{"compound": "InGaZnO4", "space_group": "P2/m", "system": "Mg on Zn's site next to a vacancy of Zn, Ga and Zn ordered in rows, charge -1, spin 1/2, about C1 symmetry, nucleus: In with 6 O at 2.09 to 2.24 Å, 4.73 Å from the atom with the most spin", "method": "HSE06", "remark": "this charge is never the stable one; the isotropic part lacks core polarization", "¹¹⁵In isotropic hyperfine constant [MHz]": -15.4, "anisotropic ¹¹⁵In hyperfine interaction constant b (A∥ = a + 2b) [MHz]": 0.61}
{"compound": "bixbyite In2O3", "space_group": "Ia-3, cubic", "system": "F–H defect pair (F_i–H_i), charge +1, spin 1/2, about C1 symmetry, nucleus: In with 6 O at 2.10 to 2.22 Å, 2.22 Å from the atom with the most spin", "method": "PBEsol on HSE06 geometries", "remark": "the defect's images may have set the spin's place; the isotropic part lacks core polarization", "¹¹⁵In isotropic hyperfine constant [MHz]": -144, "anisotropic ¹¹⁵In hyperfine interaction constant b (A∥ = a + 2b) [MHz]": 4.35}